DFT results

LAK predicts that O interstitial in a stack of amorphous HfO₂ between two TiN(001) electrodes (within the electrode, d = 3.2 Å from interface 1, 8.6×10¹³ cm^-2) (remark: one site in one model) has a Bader partial charge of O of -1.17 e.
DFT (PBEsol) predicts that interstitial O in a stack of monoclinic HfO₂(001) sandwiched between Ti₃AlC(001) electrodes (within the electrode, d = 4.1 Å from interface 1, 7.5×10¹³ cm^-2) (remark: one site in one model) has a Bader partial charge of O of -1.61 e.
r2SCAN meta-GGA predicts that Oᵢ in α-AlF₃ (R-3c, no. 167) has a Bader charge on O for defect charge state q = +1 of -0.13 e, a Bader charge on O for defect charge state q = 0 of -0.70 e and a Bader charge on O for defect charge state q = -1 of -1.21 e.
HSE06 hybrid DFT gives O on N's site in a stack of amorphous ZrO2 between TiN(001) electrodes (in the electrode's outer plane at interface 1, at a site bonded to 5 Ti, 8.6×10¹³ per cm²) (remark: one site in one model) a Bader partial charge of O of -1.45 e.